When CsAlBiH (P3m1) is calculated with r2SCAN+D3(BJ)-ATM (remark: without LO-TO splitting), the highest phonon wavenumber at q = 0 (without LO–TO splitting) is 1654 cm-1. We ran MEAM (force field) on Co5Pd (P-3m1) (at 5 GPa) and found that its atomic volume is 12 Å³ per atom.